4H-SiC, vanadium dopant on a silicon site neighboring the carbon self-interstitial, 4H polytype, charge 0, spin 1/2, on the quasi-cubic site of Si, about Cs symmetry, nucleus: Si with 4 C at 1.85 to 1.89 Å, 3.33 Å from the atom with the most spin, mean of 2 alike by DD-PBE0 on HSE06 geometries (remark: the isotropic part lacks core polarization) -> A_iso(²⁹Si) -74.2 MHz, anisotropic HF interaction constant b for ²⁹Si (defined by A∥ = a + 2b) -7.97 MHz